Calculations on Ni₂Cu₂Al [I4/mmm] ((001) in-plane biaxial strain of +2%) with LDA yield a near-Fermi-level density of states (DOS, window half-width ≈ 0.2 eV) of 0.464 states/eV per atom.